DFT results

Within DFT (PBEsol), SrMg2In6 intermetallic (space group Immm) is found to have a volume of 27.0 Å³/atom.
A (100)-oriented surface of LuVO3 perovskite (d_slab = 11.1 Å) was studied in DFT (r2SCAN) (remark: doubtful: the result may have an error that comes from the set-up or the analysis), where its largest spin moment on one atom equals 1.611 μB.